Simulation summary

formula; space group; functional; result
titanium vanadium oxide TiVO4; C2/m; r2SCAN+U; ΔEf -2.88 eV atom⁻¹
Pd4SbAs3; P-6m2; DFT-PBEsol; calculated band gap 0.00 eV
Ag2MgGeSe4; I-42m; DFT-HSE06; average volume per atom 26.1 Å³/atom
cesium indium oxide Cs2In2O3; R32; r2SCAN+rVV10; "maximum M2 (longitudinal acoustic mode) 31.68 10⁻¹⁵ s³/kg; highest value of the Brillouin figure n⁷p²/(ρv) 232.4 10⁻⁹ m² s/kg; dn_avg/dP -5.44 10⁻³ per GPa; maximum stress-optic constant C 21.1 per TPa"